First-principles data

## Al4P3As (I-42m)
DFT-LDA results
mean atomic volume: 20.6 Å3/atom

## CuGaSiO4 (Cc), +1% biaxial strain in the (001) plane
r2SCAN+D4 results
mean atomic volume: 11.3 Å3/atom